DFT results

[AM05] Y₂HfP₃ (yttrium hafnium phosphide) in P-3m1, No. 164, Heᵢ× center, 24-atom cell, from the pure elements (remark: doubtful: it includes the strain energy of another functional's geometry): defect formation enthalpy ΔH_f = 2.20 eV
[r2SCAN meta-GGA] NbIrCo intermetallic in Cmcm, No. 63: lattice parameter a = 4.231 angstrom, b-axis lattice constant = 7.329 angstrom, c = 5.345 angstrom, volumetric mass density = 13.79 g/cm³, average nearest-neighbor distance = 2.519 angstrom, average distance between Nb and its 11 nearest neighbours = 2.671 angstrom